DFT results

We ran r²SCAN+rVV10 on a shorted capacitor of polar (Pca21) ZrO2 (001) between Ti-ended TiN(111) electrodes (8 cation planes thick, rock-salt TiN strained to fit the film, abrupt single-domain model, polarization counted from cubic fluorite, with 1/2 O added and 1/2 H added for each outermost cation at its top interface, polarized away from the top interface, at the interface that the polarization points away from) (remark: not checked against measurements) and found that its density of atomic contacts across the interface between film-side H and electrode-side Ti is 6.3 per nm², its minimum distance between H in the film and Ti in the electrode is 1.84 Å, its average H–Ti contact length (H in the film, Ti in the electrode) is 1.93 Å, its density of atomic contacts across the interface between film-side O and electrode-side Ti is 30.0 per nm², its minimum distance between O in the film and Ti in the electrode is 1.92 Å and its average O–Ti contact length (O in the film, Ti in the electrode) is 2.16 Å.